DFT results

Pt1 Sn2 Sr1 in No. 11; DFT-r2SCAN; shear modulus 25.8 GPa; Young's modulus 69.0 GPa; Poisson ratio 0.33; density 8.22 g/cm³; hydrostatic bulk modulus 67.3 GPa; universal anisotropy index 0.56